Calculated properties

amorphous oxide of In and Ga in the atomic ratio 3:1, In atom (bonded to 5 O; 3.37 Å from the defect) at interstitial H (charge +1; as a hydroxyl; nearest metals Ga at 2.4 Å, In at 2.6 Å, In at 2.7 Å, In at 2.8 Å and In at 3.1 Å) | r²SCAN (remark: not checked against measurements; a learned potential made the glass; without the cell's charged background, about 0.2 eV higher per unit of positive charge; with the core hole its sign may differ) | initial-state In 1s core-level shift (CLS) from the mean In binding energy in the defect-free film: 0.45 eV | initial-state chemical shift of the In 1s XPS binding energy from the same atom's defect-free value: 0.07 eV
amorphous oxide of In and Ga in the atomic ratio 1:2, In atom (bonded to 6 O; 3.95 Å from the defect) at an O vacancy holding two H (charge 0; as two H on metals; the missing O was bonded to 3 Ga; nearest metals Ga at 1.9 Å, Ga at 2.3 Å, Ga at 2.4 Å, Ga at 2.9 Å and Ga at 3.0 Å) | r²SCAN (remark: not checked against measurements; a learned potential made the glass; with the core hole its sign may differ) | initial-state In 1s core-level shift (CLS) from the mean In binding energy in the defect-free film: -0.66 eV | initial-state chemical shift of the In 1s XPS binding energy from the same atom's defect-free value: -0.12 eV
amorphous In-Ga-Zn oxide (In:Ga:Zn = 2:1:3), In atom (bonded to 6 O; 3.65 Å from the defect) at an O vacancy holding one H (charge +1; as H on metal; the missing O was bonded to 4 In; nearest metals In at 2.1 Å, In at 2.2 Å, In at 2.4 Å, In at 2.7 Å and Zn at 3.0 Å) | r²SCAN (remark: not checked against measurements; a learned potential made the glass; without the cell's charged background, about 0.2 eV higher per unit of positive charge; with the core hole its sign may differ) | initial-state In 1s core-level shift (CLS) from the mean In binding energy in the defect-free film: -0.05 eV | initial-state chemical shift of the In 1s XPS binding energy from the same atom's defect-free value: 0.17 eV
a-In–Ga–Zn–O with cation ratio In:Ga:Zn = 1:1:2, In atom (bonded to 5 O; 3.76 Å from the defect) at an O vacancy (charge +2; the missing O was bonded to 1 In, 1 Ga and 1 Zn; nearest metals In at 2.2 Å, Ga at 2.3 Å, Zn at 2.4 Å, Zn at 3.2 Å and Zn at 3.3 Å) | r²SCAN (remark: not checked against measurements; a learned potential made the glass; without the cell's charged background, about 0.2 eV higher per unit of positive charge; with the core hole its sign may differ) | initial-state In 1s core-level shift (CLS) from the mean In binding energy in the defect-free film: 0.22 eV | initial-state chemical shift of the In 1s XPS binding energy from the same atom's defect-free value: 0.12 eV